[PBEsol+DMFT] CuZnF5 [C2/c] (remark: not the ground state): maximum long-time d-shell magnetic moment in the paramagnetic phase = 1.820 μB, highest instantaneous on-site magnetic moment of the d electrons = 1.863 μB
[SevenNet-0 (machine-learned potential)] Y2CuGa [Fm-3m]: ΔEf = -0.45 eV per atom